DFT results

| formula | case | method | remark | O 1s core-level binding energy (CLBE, from the surface's pre-adsorption vacuum level, aligned to one measured peak) [eV] | O 1s binding energy shift relative to the substrate peak [eV] |
|---|---|---|---|---|---|
| α-cristobalite SiO2(101) with 4.9 single silanols per nm² | surface O atom (bonded to H and Si, and to Hf of the adsorbate; level with the adsorbate-free surface's top heavy atom) beside the adsorbed product of the step Hf-O-H* + AlMe3 → Hf-O-AlMe2* + CH4 (earlier: HfCl4 binds at O-H and loses Cl as HCl, then H2O replaces the grafted group's Cl with OH, releasing HCl (three times)), coverage 0.61 per nm² | PBEsol ΔSCF on r2SCAN+rVV10 geometries | its lab check passed, but had no case like this; the product may have lower forms | 539.86 | 1.92 |